Computed values

Within r2SCAN+rVV10, Mo2 Nb1 Tc3 in P-3m1, #164 is found to have an average volume per atom of 15.2 Å^3/atom.
stannite Cu2HgSiTe4 in I-42m was studied in DFT-HSE06, where its average volume per atom equals 28.2 Å^3/atom.
BaGaSi5 in Pnma was studied in DFT-r2SCAN, where its average volume per atom equals 20.6 Å^3/atom.
Pb1 Sc2 Se1 Te3 in Pnma, #62 was studied in DFT-r2SCAN, where its average volume per atom equals 29.6 Å^3/atom.
B4 C31 Si28 in P-43m, #215 was studied in DFT-r2SCAN, where its average volume per atom equals 10.2 Å^3/atom.
Al8 Co1 Y2 in P4/mmm, #123 was studied in DFT-r2SCAN, where its average volume per atom equals 17.8 Å^3/atom.
Within r2SCAN+rVV10, Bi17 K15 O32 in C2, #5 is found to have an average volume per atom of 18.5 Å^3/atom.
Ga1 S4 Sc1 Zn1 in I-4, #82 was studied in DFT-r2SCAN, where its average volume per atom equals 22.8 Å^3/atom.
calcium orthovanadate (Ca3V2O8) in P21/c, #14 was studied in DFT-HSE06, where its average volume per atom equals 17.5 Å^3/atom.
Within DFT-PBEsol, Se2 Ti1 Tl1 in P63/mmc, #194 is found to have an average volume per atom of 22.6 Å^3/atom.
Within DFT-r2SCAN, Ba4 Br1 I3 K8 S1 Se11 Y4 in P21/m, #11 is found to have an average volume per atom of 33.8 Å^3/atom.
Within DFT-r2SCAN, Al4 B1 Cu1 Se8 in F-43m, #216 is found to have an average volume per atom of 19.7 Å^3/atom.